Calculated properties

Na2PtSe2 (space group Cmc21), (100) surface, 5.6 Å film; r2SCAN; mean NN distance 2.605 Å; slab thickness between the outermost nuclei 4.043 Å; minimum interatomic distance 2.358 Å
(010)-oriented Pb5Sn2Se7 surface (space group C2/m, No. 12), 13.4 Å thick film; r2SCAN (remark: doubtful: it includes the strain energy of another functional's geometry); surface energy 0.27 J m-2